rSCAN gives a 2D form of ZrSSe (+1% equibiaxial in-plane strain) a directionally averaged hole effective mass (harmonic mean) of 0.238 m₀, a strain energy of 2.143 meV atom⁻¹ and an average in-plane stress (tensile positive) of 0.870 N/m.
GGA-PBEsol gives Cs₄Au₆S₅ in P31m ((0001) biaxial strain, ε = +1.5%) a directionally averaged hole effective mass (harmonic mean) of 2.509 m₀, a strain energy of 0.781 meV atom⁻¹ and a direction-averaged in-plane stress σip (positive for tension) of 0.267 GPa.
WC gives a 2D form of HfZrS₄ a directionally averaged hole effective mass (harmonic mean) of 0.249 m₀.
GGA-PBEsol gives In₂GeSiO₇ in Cm (remark: doubtful) a directionally averaged hole effective mass (harmonic mean) of 2.223 m₀.
GGA-PBE gives cubic perovskite CaHfO₃ (remark: doubtful) a directionally averaged hole effective mass (harmonic mean) of 1.276 m₀.
GGA-PBE predicts that Ca₂PbBr₆ in P3̄m1 has a directionally averaged hole effective mass (harmonic mean) of 0.938 m₀, a G_VRH of 7.88 GPa, an E_Hill of 21.80 GPa, an elastic tensor component C11 of 41.76 GPa and an elastic tensor component C12 of 22.17 GPa.
r²SCAN predicts that GeSiO₄ in P321 ((0001) biaxial strain, ε = -1.6%) has a directionally averaged hole effective mass (harmonic mean) of 2.138 m₀, a strain energy of 2.480 meV atom⁻¹ and a direction-averaged in-plane stress σip (positive for tension) of -1.142 GPa.
rev-vdW-DF2 gives Sc₆Se₂Te₇ in C2/m a directionally averaged hole effective mass (harmonic mean) of 0.255 m₀.